{"compound": "MnCo4Ni4", "space_group": "I4/mmm, No. 139", "method": "HSE", "mean density of states in a window of roughly ±0.2 eV centred on E_F [states/eV per atom]": 0.305, "spin polarization near the Fermi level [%]": -35.61, "highest spin moment of any atom [μ_B]": 3.788}